{"formula": "Y4Sb3Bi", "sg": "Fmmm", "xc": "GGA-PBEsol", "volume [Å³/atom]": 29.1}
{"formula": "hexagonal NiGe", "sg": "P63/mmc", "xc": "SCAN+rVV10", "formation energy [eV/atom]": -0.35}
{"formula": "trigonal MgZn7Se7Te", "sg": "P3m1", "xc": "r²SCAN", "volume [Å³/atom]": 23.9}
{"formula": "C6H7N3O3", "sg": "P21/c", "xc": "rVV10", "remark": "doubtful", "hole mass (harmonic mean over directions) [m_e]": 5.078}
{"formula": "rhombohedral Sn2AgSb", "sg": "R-3m", "case": "-1.5% biaxial strain in the (0001) plane", "xc": "r²SCAN", "volume [Å³/atom]": 26.1}
{"formula": "orthorhombic FeIr3", "sg": "Cmcm", "case": "+2% biaxial strain in the (001) plane", "xc": "N12", "calculated band gap [eV]": 0.00}
{"formula": "Fe7Co5PtNi", "sg": "P4mm", "xc": "GGA-PBEsol", "magnetic moment [μB/atom]": 2.04}
{"formula": "hexagonal TlHF2", "sg": "P63/mmc", "xc": "r²SCAN", "bulk modulus [GPa]": 25}
{"formula": "rhombohedral In4HgSb4Se", "sg": "R3m", "xc": "GGA-PBEsol", "volume [Å³/atom]": 33.6}
{"formula": "monoclinic CdAl3La4", "sg": "C2/m", "xc": "rev-vdW-DF2", "formation energy [eV/atom]": -0.39}
{"formula": "InAlTe2", "sg": "Cm", "case": "+3% uniaxial strain along [100], other dimensions held", "xc": "GAM", "remark": "doubtful: it relaxed to a cell whose proportions differ from the given one's by over 8%", "energy relative to the unstrained cell [meV/atom]": 3.068, "uniaxial stress, positive in tension [GPa]": 0.879}
{"formula": "As4Te2S", "sg": "R-3m", "xc": "PET-OMat-S+D3(BJ) (machine-learned potential)", "remark": "doubtful: it relaxed to a cell whose proportions differ from the given one's by over 8%", "shear modulus (Hill average) [GPa]": 33.65, "Young's modulus (Hill average) [GPa]": 83.90, "elastic constant C11 [GPa]": 112.0, "elastic constant C12 [GPa]": 33.08, "elastic constant C13 [GPa]": 38.58, "elastic constant C33 [GPa]": 65.88}
{"formula": "orthorhombic Pt4ZrHfTi2La2", "sg": "C222", "xc": "GGA-PBEsol", "lowest optical phonon at the zone centre (negative if imaginary) [cm⁻¹]": 61.23}
{"formula": "orthorhombic In3As2Sb", "sg": "Immm", "case": "+3% biaxial strain in the (001) plane", "xc": "r²SCAN", "density of states within about 0.2 eV of the Fermi level [states/eV per atom]": 0.564, "energy relative to the unstrained cell [meV/atom]": 12.60, "mean in-plane stress, positive in tension [GPa]": 2.585}
{"formula": "monoclinic ZnAg2SiS2Te2", "sg": "C2", "xc": "GGA-PBEsol", "electron effective mass [m_e]": 0.12}
{"formula": "orthorhombic In5Cu8Ni", "sg": "Amm2", "xc": "MACE-MPA-0 (machine-learned potential)", "formation energy [eV/atom]": 0.05}
{"formula": "tetragonal PdZrSc2", "sg": "P4/mmm", "xc": "PET-OMAD-S (machine-learned potential)", "remark": "without LO-TO splitting", "highest zone-center phonon [cm-1]": 225}
{"formula": "CdI2-type SiS2", "sg": "P-3m1", "case": "at 4 GPa", "xc": "M06-2X", "calculated smallest direct gap [eV]": 5.170}
{"formula": "V2GaC", "sg": "P63/mmc", "case": "+2.4% biaxial strain in the (10-10) plane", "xc": "AM05", "density of states within about 0.2 eV of the Fermi level [states/eV per atom]": 0.601}
{"formula": "orthorhombic BiAg3Se4", "sg": "Fmm2", "xc": "TM", "density of states within about 0.4 eV of the Fermi level [states/eV per atom]": 0.581}
{"formula": "tetragonal Ga5RhU", "sg": "P4/mmm", "case": "+1.6% uniaxial strain along [100]", "xc": "GGA-PBEsol", "remark": "without LO-TO splitting", "highest zone-center phonon [cm-1]": 257}
{"formula": "InAl3PAs3", "sg": "Pmm2", "xc": "MACE-MPA-0+D3(BJ) (machine-learned potential)", "volume [Å³/atom]": 23.3}
{"formula": "rhombohedral Cd6S5Te", "sg": "R3", "case": "at 1.5 GPa", "xc": "M06-SX", "calculated smallest direct gap [eV]": 2.007}
{"formula": "monoclinic C4H7BrINTe2", "sg": "Cc", "case": "at 9 GPa", "xc": "GGA-PBEsol", "hole mass (harmonic mean over directions) [m_e]": 1.391}
{"formula": "monoclinic Ag3ScAs2O8", "sg": "C2/m", "case": "+0.8% biaxial strain in the (100) plane", "xc": "HSE", "lattice constant a [Å]": 9.041, "lattice constant b [Å]": 5.830, "lattice constant c [Å]": 7.311, "density [g/cm³]": 5.586, "mean distance to the nearest neighbour [Å]": 1.843, "shortest distance from Sc to its first shell of neighbours [Å]": 2.090}
{"formula": "wurtzstannite ZnCu2GeS4", "xc": "r²SCAN", "hole mass (harmonic mean over directions) [m_e]": 0.524}
{"formula": "PbGeAs2", "sg": "I-42d", "case": "at 2 GPa", "xc": "PBE0", "calculated smallest direct gap [eV]": 0.851}
{"formula": "rhombohedral RbBrCl2", "sg": "R-3m", "case": "-1% biaxial strain in the (0001) plane", "xc": "rSCAN", "electron effective mass [m_e]": 1.09}
{"formula": "Na2H4AlO4Cl", "sg": "P4/nmm", "xc": "GGA-PBEsol", "remark": "without LO-TO splitting", "highest zone-center phonon [cm-1]": 3521}
{"formula": "monoclinic K2Te5", "sg": "C2/m", "xc": "HSE", "calculated smallest direct gap [eV]": 1.108}
{"formula": "monoclinic HgMnCl2", "sg": "C2/m", "xc": "PBEsol+U", "magnetic moment [μB/atom]": 0.00}
{"formula": "orthorhombic Al2Ga5InP2As6", "sg": "Fmm2", "case": "-1.5% biaxial strain in the (001) plane", "xc": "GGA-PBEsol", "electron effective mass [m_e]": 0.07}